| crystal | case | theory | remark | result |
|---|---|---|---|---|
| antiparallel bilayer of CdI2-type ZnBr2 on ZrS2 in AbC CbA stacking | atomic planes listed from the bottom, A/B/C for anions, layers strained to share one in-plane unit cell | r2SCAN+rVV10 | not checked against measurements | E<sub>tot</sub> − E<sub>tot</sub>(AbC AcB stacking) 62.07 meV per unit cell; d<sub>int</sub> (distance between the layers' facing atomic planes) 3.715 angstrom; potential step (top vacuum minus bottom vacuum) 90.9 mV |
| a bilayer of HfSSe (S-Hf-Se from the bottom) on HfS2 midway between AbC AcB and AbC BaC stacking | sites lettered from the bottom, anions in capitals, strained to a common lattice | optB86b-vdW | not checked against measurements; sensitive to the choice of valence shells | E<sub>tot</sub> − E<sub>tot</sub>(AbC AcB stacking) 11.15 meV per unit cell; d<sub>int</sub> (distance between the layers' facing atomic planes) 3.111 angstrom |
| bilayer of ZrSSe (Se-Zr-S from the bottom) on ZrSSe (S-Zr-Se from the bottom) with its upper layer shifted 5/12 of the cell's long diagonal from AbC CbA stacking | sites lettered from the bottom, anions in capitals, AbC AcB is at 1/3 | r2SCAN+rVV10 | not checked against measurements | E<sub>tot</sub> − E<sub>tot</sub>(AbC AcB stacking) 7.49 meV per unit cell; d<sub>int</sub> (distance between the layers' facing atomic planes) 3.219 angstrom; potential step (top vacuum minus bottom vacuum) 48.0 mV |
| antiparallel bilayer of CdI2-type CaCl2 with its upper layer shifted 1/6 of the cell's long diagonal from AbC CbA stacking | sites lettered from the bottom, anions in capitals, AbC AcB is at 1/3 | r2SCAN+rVV10 | not checked against measurements | E<sub>tot</sub> − E<sub>tot</sub>(AbC AcB stacking) 45.56 meV per unit cell; d<sub>int</sub> (distance between the layers' facing atomic planes) 3.427 angstrom; potential step (top vacuum minus bottom vacuum) -9.7 mV |
| a bilayer of PtSSe (S-Pt-Se from the bottom) on HfS2 midway between AbC AcB and AbC BaC stacking | sites lettered from the bottom, anions in capitals, strained to a common lattice | HSE06-D3(BJ) on r2SCAN+rVV10 geometries | not checked against measurements; sensitive to the layer spacing, which this method didn't relax | E<sub>tot</sub> − E<sub>tot</sub>(AbC AcB stacking) 28.20 meV per unit cell |
| HfSSe (Se/Hf/S, bottom to top) atop monolayer HfSe<sub>2</sub>, AbC BaC stacking | atomic planes listed from the bottom, A/B/C for anions, layers strained to share one in-plane unit cell | r2SCAN+rVV10 | not checked against measurements | E<sub>tot</sub> − E<sub>tot</sub>(AbC AcB stacking) 1.58 meV per unit cell; d<sub>int</sub> (distance between the layers' facing atomic planes) 3.204 angstrom; potential step (top vacuum minus bottom vacuum) 1.4 mV; interlayer shear frequency ω<sub>S</sub> in the rigid-layer model 12.0 cm^-1; layer-breathing mode (LBM) frequency for rigid layers 27.2 cm^-1; interlayer electron transfer (bottom to top) 1.63 ×10¹² cm⁻² |
| HfSSe/SnS<sub>2</sub> van der Waals bilayer midway between AbC AcB and AbC BaC stacking, upper HfSSe layer with Se facing SnS<sub>2</sub>, S facing vacuum and Hf in between | atomic planes listed from the bottom, A/B/C for anions, layers strained to share one in-plane unit cell | LDA | not checked against measurements | E<sub>tot</sub> − E<sub>tot</sub>(AbC AcB stacking) 9.20 meV per unit cell; d<sub>int</sub> (distance between the layers' facing atomic planes) 3.000 angstrom; potential step (top vacuum minus bottom vacuum) 62.2 mV |
| a bilayer of SnSSe (Se-Sn-S from the bottom) on HfSe2 midway between AbC AcB and AbC BaC stacking | sites lettered from the bottom, anions in capitals, strained to a common lattice | optB86b-vdW | not checked against measurements; sensitive to the choice of valence shells | E<sub>tot</sub> − E<sub>tot</sub>(AbC AcB stacking) 21.34 meV per unit cell; d<sub>int</sub> (distance between the layers' facing atomic planes) 3.187 angstrom |